Compound & Symmetry & Case & Method & Remark & Magnetic moment per atom [μ_B/atom] & expt. \\
\hline
MnFeSi4 & P4/mmm & - & HSE06 hybrid DFT & - & 0.18 & - \\
spinel Ni$_{2}$GeO$_{4}$ & - & at a pressure of 12 GPa & HSE06 hybrid DFT & - & 0.57 & - \\
NaRhF₆ & R3̄ & -1.6% biaxial strain in the (0001) plane & r2SCAN+D3(BJ) & - & 0.25 & - \\
Cs2KMoCl6 & Fm-3m & - & DD-r2SCANH & - & 0.30 & - \\
BaSrRuCdO$_{6}$ & Cm & - & LAK & - & 0.20 & - \\
MnZnSe$_{2}$ & P-4m2 & - & DFT-LDA & not the ground state & 1.24 & - \\
Sr2K2NiO2S2 & I4/mmm & on the lattice of Sr2K2NiO2Se2 & r2SCAN+rVV10 & - & 0.21 & - \\
Heusler MnCo2Si & Fm-3m & - & HSE06 hybrid DFT & - & 1.26 & saturation moment per atom = 1.24 μB (bulk) \\
Co$_{2}$Pd$_{5}$Pt & I4/mmm & - & DFT (PBEsol) & - & 0.77 & - \\
MnNi2 & Fd-3m & - & DFT (PBEsol) & not the ground state & 1.63 & - \\
Ni$_{5}$Si & Cmmm & - & DFT (PBEsol) & - & 0.13 & - \\
Fe2PtPd & P4/mmm & - & DFT-LDA & - & 1.54 & - \\
Au$_{2}$MnGeS$_{4}$ & I-4 & - & HSE06 hybrid DFT & - & 0.00 & - \\
ReTiMo$_{2}$Te$_{8}$ & Pmm2 & - & DFT (PBEsol) & - & 0.00 & - \\
RuCo$_{2}$Ni$_{2}$ & R-3m & +1.6% (0001) biaxial strain & HISS & - & 1.46 & - \\
NbCoGa$_{2}$ & P4/mmm & - & r2SCAN+rVV10 & - & 0.17 & - \\
magnetite (Fe$_{3}$O$_{4}$) & Fd-3m & - & DFT (PBEsol) & - & 0.86 & saturation moment per atom = 0.586 μB (magnetite, 0 K) \\
ZrTiF6 & Fm-3m & - & DFT-LDA & not the ground state & 0.25 & - \\
TiMn$_{2}$Ga & Fm-3m & +2.4% (001) biaxial strain & MGGAC & doubtful & 1.30 & - \\
Ba$_{3}$FeBi$_{2}$O$_{9}$ & P-3m1 & +6.75% shear, axes [11-20] and [1-100] & r2SCAN+rVV10 & - & 0.30 & - \\
FeAu$_{2}$Rh & I-4m2 & at a pressure of 4 GPa & DFT (PBEsol) & - & 0.97 & - \\
FePdCu$_{2}$ & P4mm & +1% strain applied along the [100] axis & r2SCAN meta-GGA & - & 0.83 & - \\
Mn3BiI3 & Pm & - & HSE12s & not the ground state; doubtful: it relaxed to a cell whose proportions differ from the given one's by over 8% & 2.14 & - \\
TaRhAuMn & I-4m2 & - & MN15-L & - & 0.00 & - \\
K$_{2}$RuO$_{2}$F & P-3m1 & - & DFT-LDA & - & 0.06 & - \\
Mg$_{2}$YFe$_{2}$ & I4/mmm & - & HSE06 hybrid DFT & - & 1.04 & - \\
Pb2MnO2Cl2 & I4/mmm & - & DFT-LDA & - & 0.66 & - \\
NaTiFeBiO$_{6}$ & R3 & - & revTPSS & - & 0.20 & - \\
CrGa & Cmcm & - & r2SCAN+SOC & - & 0.57 & - \\
MnPd & Cmmm & - & r2SCAN meta-GGA & not the ground state & 2.23 & - \\
MnCd3Se4 & P-42m & on the lattice of MnHg3Se4 & HISS & - & 0.00 & - \\
MgPt2Ni & Cmmm & +2.25% shear strain between [010] and [100] & DFT (PBEsol) & - & 0.00 & - \\